According to AM05, the TiRu3Al2(10-10) surface [P-3m1, No. 164] (film 11.1 angstroms in thickness) has a work function of 4.16 eV. According to HLE17, La substituting for Mo (site 2 of 2) in β′-MoO3 [P21/c] (1 in 8) has a net magnetic moment of the simulation cell (spin only) of 2.999 Bohr magnetons and a largest single-site spin moment (m_max) of 0.782 Bohr magnetons. According to optB88-vdW, Sc4AuSe3 [P2/c] (remark: doubtful: it includes the strain energy of another functional's geometry) has a ΔE_f of -1.50 eV/atom. According to optB88-vdW, MoW4Al [C2/m, No. 12] (remark: doubtful: it includes the strain energy of another functional's geometry) has a mixing energy relative to Mo5Al and W5Al in the C2/m structure of 19.26 meV atom⁻¹. At the PBEsol level, the Al2BP2As(100) surface [I-4m2, No. 119] (film 5.5 angstroms in thickness) (remark: doubtful) shows a work function of 5.12 eV. According to r2SCAN, the Mg4ScRh5(110) surface [P4/mmm, No. 123] (film 4.4 angstroms in thickness) has an average nearest-neighbor distance of 2.604 angstrom, a separation of the film's two opposite outermost atomic planes of 3.059 angstrom and a shortest interatomic distance of 2.563 angstrom. At the LDA level, a neutral Te interstitial in Sc8As3Te3Se [R-3m, No. 166] (30-atom simulation cell) shows a density of electronic states g(E) within roughly 0.4 eV on either side of the Fermi level of 0.523 states/eV per atom. According to HSE06, the (11-20) surface of Y4InSnC2 [P-6m2] (5.4 Å film) has a density of electronic states g(E) within roughly 0.2 eV on either side of the Fermi level of 0.156 states/eV per atom. At the PBEsol level, the (100) surface of trinickel silicide (Ni3Si) [I4/mmm, No. 139] (film 5.2 angstroms in thickness) shows a density of electronic states g(E) within roughly 0.2 eV on either side of the Fermi level of 1.208 states/eV per atom. According to HSE06+D3, a two-dimensional structure of ZrBrCl [P21/m, No. 11] (1 ML) has an energy of cleavage of 0.20 J/m2. According to AM05, a (001) slab of PtPd8Sn2 (slab thickness of about 12 Å, surface indexed in the ordered cell) has a density of electronic states g(E) within roughly 0.2 eV on either side of the Fermi level of 0.607 states/eV per atom. At the PBEsol level, Co substituting for Pd (6-fold site) in Pd2Ge3 [Pnma] (6.25% Co) shows a density of electronic states g(E) within roughly 0.4 eV on either side of the Fermi level of 0.277 states/eV per atom. According to HISS, a neutral vacant Cs site in Cs2KTiF6 [Fm-3m, No. 225] (30-atom simulation cell) has a net magnetic moment of the simulation cell (spin only) of 2 Bohr magnetons and a largest single-site spin moment (m_max) of 0.776 Bohr magnetons. At the HSE06 level, a neutral In interstitial in BaAu2In [R-3m, No. 166] (32-atom simulation cell) shows a density of electronic states g(E) within roughly 0.4 eV on either side of the Fermi level of 0.477 states/eV per atom. According to vdW-DF-cx, Sr on the Hf site (13-fold site) in Hf5Te4 [I4/m, No. 87] (1/15 substitution) has a density of electronic states g(E) within roughly 0.4 eV on either side of the Fermi level of 0.637 states/eV per atom. At the vdW-DF2 level, the Sr2ScO3Cl(100) surface [P4/nmm, No. 129] (film 8.1 angstroms in thickness) shows an electron affinity (EA) of 1.51 eV. According to r2SCAN, the Pt4Sn(001) surface [Imma, No. 74] (film 22.0 angstroms in thickness) has a density of electronic states g(E) within roughly 0.2 eV on either side of the Fermi level of 0.726 states/eV per atom. According to r2SCAN0, ordered InTe0.25S0.75 [Pm, No. 6] has a computed largest energy gap near the Fermi level of 2.810 eV and a computed HOMO-LUMO gap of 2.810 eV. According to r2SCAN, Hg on the Cd site (site 3 of 5) in Cd5ZnS5Te [P3m1, No. 156] (1/20 substitution) has an a-axis lattice constant of 4.173 angstrom, a lattice parameter c of 20.61 angstrom, an average distance from the dopant site to its 4 nearest neighbors of 2.567 angstrom and a per-atom volume change ΔV/V_0 of 0.092 %. According to r2SCAN+D3(BJ), a sheet of In2Ga2SSe3 [Pm] (1 layer) (remark: doubtful) has an electron affinity (EA) of 4.18 eV. According to HSE06+D3(BJ), a sheet of Te2Se [P63mc] (2 layers) has a computed minimum direct band gap of 1.016 eV and a directional harmonic mean hole mass ⟨1/m_h*⟩⁻¹ of 1.036 m0. According to N12, a (110) slab of TaRh2Al (about 10 Å thick, with tin in place of the outermost aluminum) has a density of electronic states g(E) within roughly 0.2 eV on either side of the Fermi level of 0.589 states/eV per atom. At the LDA level, a two-dimensional structure of Ca2PbI6 [P-31m, No. 162] (2 ML) shows a computed minimum direct band gap of 3.323 eV. At the HSE06 level, a neutral vacant S site (site 4 of 7) in ordered Cd0.125Zn0.875S0.875Se0.125 [Pm, No. 6] (32-atom simulation cell) shows an average outward movement of the atoms coordinating the defect site of -0.131 angstrom and a maximum host-atom displacement of 0.632 angstrom.